DFT results

* trigonal Mn2FePtNi2 (P3m1): SOGGA density of states N(E) averaged over approximately E_F ± 0.2 eV 1.199 states/eV per atom, spin polarization around the Fermi energy -7.93 %, maximum spin magnetic moment on a single atom 3.257 μ_B
* SrCaB4C4 (P4/nbm): LAK (remark: doubtful: it includes the strain energy of another functional's geometry) formation energy from the elements -0.42 eV atom⁻¹
* orthorhombic C2N2S3 (Pnma): PBE0 computed band gap E_g 4.35 eV
* USi2 (I41/amd): PET-OMat-S (machine-learned potential) formation energy from the elements -0.33 eV atom⁻¹; vs observed: formation enthalpy -129.7 kJ/mol (tetragonal, 298 K)